| Formula | Symmetry | System | Functional | Result |
|---|---|---|---|---|
| ThRuGa2 | #11 | - | DFT-r2SCAN | absorption of a small sphere in water (400 to 700 nm) 10 μm²/μm³; absorption of a small sphere in water (700 to 1350 nm) 4.2 μm²/μm³ |
| Sc2Ti4Ga3N3 | #15 | - | DFT-HSE06 | theoretical band gap 0.00 eV |
| Ba2Au4Zn3Sn | #115 | Sn-119 Moessbauer spectrometry | DFT-r2SCAN | isomer shift against CaSnO3 or SnO2 (Sn) 1.98 mm/s; quadrupole splitting (Sn) 0.51 mm/s; field gradient Vzz (Sn) -6.18 ×10²¹ V/m²; field gradient's asymmetry (Sn) 0.00 |
| Mg2Au3Bi | P4/mmm | - | DFT-r2SCAN | states at the Fermi level per eV per atom of its element (Au 5d) 0.066; states at the Fermi level per eV per atom of its element (Bi 6s) 0.024; states at the Fermi level per eV per atom of its element (Bi 6p) 0.57 |
| Ca3AuGa3Ge2 | #189 | - | DFT-r2SCAN | volume 20.7 Å³/atom |
| Mg4CuAu3 | R-3m | - | DFT-r2SCAN | shear modulus 32.0 GPa; Young's modulus 85.5 GPa; Poisson ratio 0.34; density 9.20 g/cm³; hydrostatic bulk modulus 88.0 GPa; universal anisotropy index 3.8 |
| Ca4Sb3 | #55 | - | r2SCAN+rVV10 | mean electron effective mass 0.48 m_e |
| BaB2Se4 | Cccm | - | r2SCAN+rVV10 | quadrupole coupling size (B) 0.111 MHz; highest NQR line (B) 0.056 MHz |
| Be5Te3Se2 | I-4m2 | - | DFT-r2SCAN | electrons per atom (filled shells, Te 5s) 1.4; band centre from the valence band top (filled shells, Te 5s) -11.19 eV; electrons per atom (filled shells, Te 5p) 4.1; band centre from the valence band top (filled shells, Te 5p) -2.77 eV; electrons per atom (filled shells, Se 4p) 4.3; band centre from the valence band top (filled shells, Se 4p) -3.42 eV |
| CuSnO(AsO4) | #15 | - | DFT-r2SCAN | interband ε2 (3 eV) 1.2; interband ε2 (5 eV) 1.7 |
| β-MgMoO4 | C2/m | - | r2SCAN + spin-orbit coupling | valence spin splitting 0.00 meV; valence spin splitting coefficient α 0.00 eV Å; conduction spin splitting 0.00 meV; conduction spin splitting coefficient α 0.00 eV Å |
| TiPd9Te2 | #123 | - | DFT-r2SCAN | absorption of a small sphere in water (400 to 700 nm) 13 μm²/μm³; absorption of a small sphere in water (700 to 1350 nm) 4.5 μm²/μm³ |